Within DFT-r2SCAN, ordered Ba0.5Ca0.5F2 (Cmc2_1) is found to have a K_0 of 47 GPa.